First-principles data

When C$_6$H$_5$N$_3$ in P2$_1$/m is calculated with r²SCAN, the bulk modulus is 6 GPa.

When Gd2NCl3 in P-1 is calculated with r²SCAN (remark: the magnetic order is undecided), the net magnetic moment μ is 0.00 μB per atom.

We ran r²SCAN on a (211) slab of BaAg<sub>2</sub>GeTe<sub>4</sub> in #121 and found that its surface formation energy is 0.30 J/m^2.

When fluorite-type HgF$_2$ is calculated with r²SCAN, the surface energy of the most stable (001) termination is 0.574 J/m^2.

We ran r²SCAN on actinium tin telluride (Ac$_2$SnTe) in I4$_1$/amd and found that its density is 7.36 g/cm³, its formation energy ΔE$_{cp}$ relative to the most competing phases is -22 meV atom⁻¹, its E$_{coh}$ is 4.55 eV atom⁻¹ and its electronic density of states at the Fermi level N(E$_F$) is 0.12 per eV per atom.

We ran GGA-PBEsol on cobalt aluminum silicide (Co$_2$AlSi$_2$) in P$\bar{3}$m1 and found that its bulk modulus is 193 GPa.

We ran r²SCAN on the (10$\bar{1}$) facet of lithium ruthenium oxide (Li$_2$RuO$_3$) in C2/m and found that its VBM depth below vacuum is 4.38 eV.

We ran r²SCAN on barium thorium oxide (Ba$_4$ThO$_6$) in R$\bar{3}$c and found that its net magnetic moment μ is 0.00 μB per atom.